Computed values

formula, symmetry, case, method, remark, result, expt.
AlV2O4, P2/m, -, r2SCAN meta-GGA, -, shear elastic modulus 117 GPa; tensile modulus 279 GPa, -
Co2TeO6, R-3, -, r2SCAN+U+rVV10, -, bulk modulus B0 85 GPa, -
V2TeO7, P2_12_12_1, -, HSE06 hybrid DFT, -, calculated E_gap 4.12 eV, -
La4CoNi16Ru3, P-6, -, r2SCAN meta-GGA, -, volume per atom 14.7 Å3/atom, -
La2MgSi2, P4/mbm, compare: mixture, RPBE against the same mixture relaxed again, -, RPBE reaction energy for formation from the competing phases -51 meV atom⁻¹, -
Zr15Ag2Hg2Sb, R-3m, -, r2SCAN+rVV10, -, ΔHf -0.18 eV/atom, -
KZrAsSe, R3m, -, r2SCAN meta-GGA, -, magnetization M 0.00 μB/atom, -
WNiB, C2/m, -, r2SCAN meta-GGA, -, shear elastic modulus 180 GPa; tensile modulus 456 GPa, -
Tl23Cu8RuBr48, P-1, -, r2SCAN+U+rVV10, the magnetic order is undecided, max. atomic moment 1.23 μB; Js 0.01 T; absolute DOS spin polarization at EF 52 %; E(lowest non-FM order) − E(FM) 0.0 meV per magnetic atom, -
Y2MgHfTe6, P-31m, -, r2SCAN+rVV10, -, crystal density 6.01 g cm⁻³; energy relative to competing phases 51 meV atom⁻¹; atomisation energy per atom 4.51 eV/atom, -
NaLiCaZrF8, C2, -, HSE06 hybrid DFT, -, volume per atom 12.4 Å3/atom, -
Y4Pt9Al24, Amm2, -, r2SCAN meta-GGA, -, magnetization M 0.00 μB/atom, -
Ho2ScHfB8, P6/mmm, (11-28) surface, r2SCAN meta-GGA, -, vacuum work function 3.44 eV, -
Sc3RuBr4, I4_1/a, -, r2SCAN+rVV10, -, volume per atom 24.3 Å3/atom, -
MnZn5Sn5SiSb3As9, P1, -, r2SCANh, -, calculated E_gap 0.86 eV, -
MgCd2O3, C2/m, -, HSE06 hybrid DFT, -, calculated min. direct gap 2.06 eV; calculated Eg^SOC 1.84 eV, -
YZrNi2, Pmn2_1, "(001) slab, spin-restricted", r2SCAN meta-GGA, -, specific surface energy 1.57 J m⁻², -
Cs2K2Mg3F10, Cmce, -, r2SCAN+rVV10, -, shear elastic modulus 21 GPa; tensile modulus 53 GPa, -
In2GaAlP4, P222_1, Si dopant on a P site, "the study of a defect (r2SCAN+rVV10, against HSE06's band edges)", -, "energy of formation of the defect with the Fermi energy at the gap centre, in the growth limit that favours it 0.83 eV", -
Cd20PdSe21, C2/m, (111) slab, r2SCAN meta-GGA, -, specific surface energy 0.38 J m⁻², -
ordered In0.5Al0.5P, Pna2_1, (100) slab, r2SCAN+rVV10, -, specific surface energy 0.90 J m⁻², -
PbBiAl2O5F, P4/m, -, r2SCAN meta-GGA, -, shear elastic modulus 36 GPa; tensile modulus 89 GPa, -
CoPt2, C2/m, -, r2SCAN meta-GGA, -, volume per atom 14.1 Å3/atom, -
RbSc3Ti3N7, R3m, -, r2SCAN meta-GGA, -, crystal density 4.78 g cm⁻³; energy relative to competing phases 13 meV atom⁻¹; atomisation energy per atom 6.10 eV/atom; DOS at EF 0.10 per eV per atom, -
Mn2GeC, P6_3/mmc, (10-11) slab, r2SCAN meta-GGA, -, specific surface energy 1.43 J m⁻², -
Ti3S4, P6_3/m, -, r2SCAN meta-GGA, -, ΔHf -1.67 eV/atom, -
Ta2Te2O11, C2/c, -, r2SCAN meta-GGA, -, volume per atom 11.8 Å3/atom, -
Al3TaW3N8, P6_3/mmc, -, r2SCAN meta-GGA, -, volume per atom 9.6 Å3/atom, -
LiCu4Cd10Ga5S20, I-4, -, r2SCAN meta-GGA, -, crystal density 4.51 g cm⁻³; energy relative to competing phases 11 meV atom⁻¹; atomisation energy per atom 3.31 eV/atom, -
TaN, P6_3/mmc, -, r2SCAN meta-GGA, -, crystal density 15.15 g cm⁻³; energy relative to competing phases 54 meV atom⁻¹; atomisation energy per atom 7.68 eV/atom; DOS at EF 0.07 per eV per atom, "TaN (hexagonal): density 14.36 g/cm³ (X-ray density); TaN (hexagonal, P-62m): cohesive energy 7.8 eV per atom (atomization enthalpy at 298 K, thermochemical cycle)"
Zr2MoMnGe2, P-4m2, -, r2SCAN meta-GGA, -, mean formation energy of a set of vacancies 2.36 eV, -
Ti3Mo2Tc2, I4/mmm, -, r2SCAN meta-GGA, -, crystal density 8.31 g cm⁻³; energy relative to competing phases 31 meV atom⁻¹; atomisation energy per atom 5.78 eV/atom; DOS at EF 0.90 per eV per atom, -